formula	case	theory	remark	result
rearranged form of fluorinated monoclinic HfO2(-111), with F, then modified (O replaced by 2 F: 1.5 per nm²)	recoil ejection of HfF5 from the surface, kick along the outward normal to the group HfF5 as a whole with ligands that it shared with its neighbours, which has 2 Hf-O, 1 Hf-F and 5 F-Hf bonds to the surface and whose Hf lies 3.77 Å below the highest atom, 1.31 nm² cell at 0 K	r2SCAN	not checked against measurements	ΔE for removal of neutral HfF5 to infinity (all atoms frozen) 15.29 eV
surface obtained by adding 3.4 HBr units per nm² to clean Si(100) with p(2×2) dimer buckling	recoil ejection of SiBr from the surface, kick along the outward normal to the group SiBr as a whole, which has 3 Si-Si bonds to the surface and whose Si lies 2.07 Å below the highest atom, 1.18 nm² cell at 0 K	RPBE on r2SCAN geometries	the same calculation in r2SCAN missed its lab check on differences between elements' cohesive energies	ΔE for removal of neutral SiBr to infinity (all atoms frozen) 5.64 eV